- Cd2Mg2SeTe3 in #156: HSE03 volume 33 Å3/atom
- RuRh4Ti5 in #123: DFT-r2SCAN volume 15 Å3/atom
- RbSrBi in P4/nmm: DFT-r2SCAN lowest Γ-point phonon frequency excluding acoustic modes (imaginary reported as negative) 29.66 cm^-1
- ZnGa2SiAs4 in #121, -1% biaxial strain in the (100) plane: optB88-vdW calculated minimum direct band gap 0.678 eV
- SrCaZnGa in F-43m: DFT-PBEsol bulk modulus B0 36 GPa
- Ga4SiGeTe2 in #82: DFT-HSE06 (remark: doubtful: it includes the strain energy of another functional's geometry) ΔE_mix vs. I-42d Ga2SiTe and I-42d Ga2GeTe 0.433 meV atom⁻¹
- HfMoSn2S8 in C2/m: DFT-PBEsol bulk modulus B0 36 GPa
- YInSc2Te2 in P4mm, -0.8% biaxial strain in the (001) plane: LDA+SOC density of states within about 0.2 eV of the Fermi energy 1.046 states/eV per atom